Simulation summary

Calculations on the (010) facet of orthorhombic nickel germanide in Pnma, No. 62 (t_film = 6.9 Å) with DFT-r2SCAN yield a mean distance to the nearest neighbour of 2.312 Å, a distance between the film's outermost nuclei of 5.117 Å and a shortest distance between two atoms of 2.300 Å.

With DFT-HSE06, we obtain for the (10-10) surface of Pb2CdSTe2 in P-3m1 (11.3 Å film) a mean distance to the nearest neighbour of 2.892 Å, a distance between the film's outermost nuclei of 10.31 Å and a shortest distance between two atoms of 2.775 Å.

With DFT-r2SCAN, we obtain for the (10-11) surface of Ni2CuSn4 in R-3m (10.7 Å film) a mean distance to the nearest neighbour of 2.557 Å, a distance between the film's outermost nuclei of 9.352 Å and a shortest distance between two atoms of 2.478 Å.

Calculations on the (100) facet of tetragonal gallium arsenide in P4_2/mnm, No. 136 (t_film = 6.9 Å) with DFT-HSE06 yield a mean distance to the nearest neighbour of 2.409 Å, a distance between the film's outermost nuclei of 4.704 Å and a shortest distance between two atoms of 2.376 Å.

Calculations on the (110) facet of orthorhombic Ba2CuZn in Amm2, No. 38 (t_film = 9.8 Å) with DFT-r2SCAN yield a mean distance to the nearest neighbour of 2.881 Å, a distance between the film's outermost nuclei of 8.402 Å and a shortest distance between two atoms of 2.490 Å.

Calculations on the (110) facet of tetragonal MoCu5 in P4/mmm, No. 123 (t_film = 5.4 Å) with DFT-r2SCAN yield a mean distance to the nearest neighbour of 2.490 Å, a distance between the film's outermost nuclei of 3.527 Å and a shortest distance between two atoms of 2.482 Å.

Calculations on the (101) facet of tetragonal LaCo2As2 in I4/mmm, No. 139 (t_film = 3.7 Å) with DFT-PBEsol yield a mean distance to the nearest neighbour of 2.376 Å, a distance between the film's outermost nuclei of 2.855 Å and a shortest distance between two atoms of 2.278 Å.

Calculations on the (100) facet of tetragonal NiAgCu5 in I4mm, No. 107 (t_film = 5.3 Å) with DFT-PBEsol yield a mean distance to the nearest neighbour of 2.433 Å, a distance between the film's outermost nuclei of 4.246 Å and a shortest distance between two atoms of 2.288 Å.

Calculations on the (101) facet of tetragonal Ti4MoIr5 in P4/mmm, No. 123 (t_film = 8.5 Å) with DFT-r2SCAN yield a mean distance to the nearest neighbour of 2.573 Å, a distance between the film's outermost nuclei of 8.167 Å and a shortest distance between two atoms of 2.490 Å.

With DFT-r2SCAN, we obtain for the (10-10) surface of YAuSi in P-62m (18.0 Å film) a mean distance to the nearest neighbour of 2.707 Å, a distance between the film's outermost nuclei of 17.04 Å and a shortest distance between two atoms of 2.575 Å.

With DFT-r2SCAN, we obtain for the (110) surface of Ti2NbRu3 in P4/mmm (8.7 Å film) a mean distance to the nearest neighbour of 2.596 Å, a distance between the film's outermost nuclei of 6.862 Å and a shortest distance between two atoms of 2.496 Å.

Calculations on the (100) facet of orthorhombic Mg2ScSn3 in Cmmm, No. 65 (t_film = 6.7 Å) with DFT-r2SCAN yield a mean distance to the nearest neighbour of 3.122 Å, a distance between the film's outermost nuclei of 4.762 Å and a shortest distance between two atoms of 2.975 Å.

Calculations on the (100) facet of tetragonal UMn4P2 in P4_2/mnm, No. 136 (t_film = 3.5 Å) with DFT-PBEsol (remark: doubtful) yield a mean distance to the nearest neighbour of 2.302 Å, a distance between the film's outermost nuclei of 2.630 Å and a shortest distance between two atoms of 2.111 Å.

With DFT-r2SCAN, we obtain for the (110) facet of tetragonal Cu8Si in I4/mmm, No. 139 (t_film = 16.0 Å) a mean distance to the nearest neighbour of 2.475 Å, a distance between the film's outermost nuclei of 14.04 Å and a shortest distance between two atoms of 2.434 Å.

With DFT-PBEsol, we obtain for the (110) facet of cubic TaRu2Fe in Fm-3m, No. 225 (t_film = 4.3 Å) a mean distance to the nearest neighbour of 2.512 Å, a distance between the film's outermost nuclei of 2.165 Å and a shortest distance between two atoms of 2.495 Å.

Calculations on a two-dimensional crystal of orthorhombic gadolinium tritelluride in Cmcm, No. 63 (1L) with rVV10 yield a mean distance to the nearest neighbour of 3.179 Å, a height between the outermost atoms of 9.298 Å and a lattice constant a of 4.402 Å.

Calculations on the (001) facet of cubic HfGe in Fm-3m, No. 225 (t_film = 5.4 Å) with DFT-r2SCAN yield a mean distance to the nearest neighbour of 2.742 Å, a distance between the film's outermost nuclei of 3.177 Å and a shortest distance between two atoms of 2.742 Å.

With DFT-r2SCAN, we obtain for the (10-10) surface of SnHgS2 in P-3m1 (12.6 Å film) a mean distance to the nearest neighbour of 2.710 Å, a distance between the film's outermost nuclei of 12.08 Å and a shortest distance between two atoms of 2.452 Å.

Calculations on the (010) facet of monoclinic MgMnBi2S4Cl2 in C2/m, No. 12 (t_film = 7.7 Å) with DFT-HSE06 (remark: not the ground state) yield a mean distance to the nearest neighbour of 2.470 Å, a distance between the film's outermost nuclei of 6.323 Å and a shortest distance between two atoms of 2.336 Å.

With DFT-PBEsol, we obtain for a film with its surfaces parallel to the (100) planes of BaZrN2 (approximately 10 Å thick, with Pb on the outermost Ba sites) a mean distance to the nearest neighbour of 2.167 Å, a height between the outermost atoms of 8.039 Å and a distance from a replaced site to the nearest atom of the rest of the film of 2.222 Å.

With DFT-PBEsol, we obtain for the (001) surface of Ca2FeN2 in C2/m (22.5 Å film) (remark: not the ground state) a mean distance to the nearest neighbour of 2.013 Å, a distance between the film's outermost nuclei of 21.17 Å and a shortest distance between two atoms of 1.737 Å.

Calculations on the (100) facet of tetragonal TiNb2 in I4/mmm, No. 139 (t_film = 11.4 Å) with DFT-r2SCAN yield a mean distance to the nearest neighbour of 2.761 Å, a distance between the film's outermost nuclei of 9.618 Å and a shortest distance between two atoms of 2.704 Å.

With DFT-PBEsol, we obtain for the (100) surface of NiIn3 in P42/mnm (16.9 Å film) a mean distance to the nearest neighbour of 2.608 Å, a distance between the film's outermost nuclei of 15.53 Å and a shortest distance between two atoms of 2.486 Å.

With DFT-r2SCAN, we obtain for the (001) surface of V11Ru in Immm (6.2 Å film) a mean distance to the nearest neighbour of 2.524 Å, a distance between the film's outermost nuclei of 4.149 Å and a shortest distance between two atoms of 2.492 Å.